Calculated properties

At the DFT (r2SCAN) level, tetragonal Ta₃B₂ in P4/mbm, No. 127 shows a shear modulus of 199 GPa and a Young's modulus of 481 GPa.
At the r²SCAN+rVV10 level, triclinic KLiY₂Ge₂S₆ in P1̄, No. 2 shows a shear modulus of 17 GPa and a Young's modulus of 42 GPa.
According to DFT (r2SCAN), rhombohedral ScIrO₃ in R3̄, No. 148 has a shear modulus of 70 GPa and a Young's modulus of 189 GPa.
At the DFT (r2SCAN) level, Zr8N5 in P-4m2 shows a shear modulus of 86 GPa and a Young's modulus of 224 GPa.
According to DFT (r2SCAN), MgPtO2(OH)2 in P21/c has a shear modulus of 88 GPa and a Young's modulus of 224 GPa.
At the r²SCAN+rVV10 level, tetragonal Be₅Sb₂Te₄ in I4̄m2, No. 119 shows a shear modulus of 41 GPa and a Young's modulus of 100 GPa.
According to r²SCAN+U, monoclinic Li₂PbW₃O₁₂ in P2/c, No. 13 has a shear modulus of 47 GPa and a Young's modulus of 122 GPa.
At the DFT (r2SCAN) level, tetragonal Ru₂PtZn₂Ga₄ in I4/mmm, No. 139 shows a shear modulus of 61.8 GPa and a Young's modulus of 165 GPa.
According to r²SCAN+rVV10, trigonal Pb₂Hf₂Ge₁₁O₃₀ in P3̄1m, No. 162 has a shear modulus of 120 GPa and a Young's modulus of 307 GPa.
According to DFT (r2SCAN), tetragonal CuZn₂GaTe₄ in I4̄2m, No. 121 has a shear modulus of 27 GPa and a Young's modulus of 68 GPa.
According to DFT (r2SCAN), WN in Pm-3m has a shear modulus of 245 GPa and a Young's modulus of 603 GPa. In experiments on WN (phase not stated), the Young's modulus is 390 GPa (single crystal).
At the DFT (r2SCAN) level, monoclinic Sc₅C₂O₃ in C2/m, No. 12 shows a shear modulus of 140 GPa and a Young's modulus of 334 GPa.